compound; space group; case; method; result
ScBiO4; #65; at 2 GPa; HSE06; "lattice constant a 6.682 Å; lattice constant b 6.940 Å; lattice constant c 3.256 Å; density 6.991 g/cm³; mean distance to the nearest neighbour 2.070 Å; shortest distance from O to its first shell of neighbours 2.035 Å"
Ta2W3N5; Amm2; +2% biaxial strain in the (001) plane; r²SCAN; "longest distance from N to its first shell of neighbours 2.251 Å; strain normal to the (001) plane -1.292 %"